DFT results

With HISS, we obtain for N on O's site near the interface of amorphous Al2O3 on amorphous InGaZn4O7 (5.2 Å into the amorphous Al2O3 from interface 1, at a site bonded to 3 Al) (remark: one site in one model; shallow levels aren't counted) a stable charge with the Fermi level at the VBM of amorphous InGaZn4O7 of 1 e and a stable charge with the Fermi level at the CBM of amorphous InGaZn4O7 of -1 e.